Calculated properties

ferroelectric LiNbO3 [R3c], Bi on Li's site by DFT (r2SCAN) → Bader charge of the Bi atom (defect charge +4) 2.61 e, Bader charge of the Bi atom (defect charge +2) 2.03 e